Within r2SCAN+rVV10, a freestanding Hf₀.₅Zr₀.₅O₂ membrane with (010) faces and 6 cation layers, derived from the polar oIII polymorph (Pca2_1) (polar axis c, Hf and Zr in alternate planes, with 4 H2O taken up on each face per 27 Å² cell) (remark: not checked against measurements; the bare film is only metastable; some molecules are loosely bound and turn easily; sensitive to the arrangement of H) is found to have an IE shift vs. bare film (from bulk E_v, avg. of both faces) of 0.10 eV.